compound	symmetry	system	method	result
cubic PtAl2	Fm-3m	fluorite-type structure, in compression along [100], other stresses relaxed	r²SCAN	Al–Al distance for the most elongated neighbor pair under 10% compressive strain 3.061 Å
V2AlC	P63/mmc	MAX-phase structure, in shear on (10-10) along [-12-10], other stresses relaxed	r²SCAN	bond length d of the most stretched Al–Al pair at a shear strain of 0% 2.885 Å; bond length d of the most stretched Al–Al pair at a shear strain of 1.4% 2.902 Å; bond length d of the most stretched Al–Al pair at a shear strain of 3.5% 2.931 Å; bond length d of the most stretched Al–Al pair at a shear strain of 7% 2.982 Å; bond length d of the most stretched Al–Al pair at a shear strain of 10.5% 3.039 Å; bond length d of the most stretched Al–Al pair at a shear strain of 14% 3.100 Å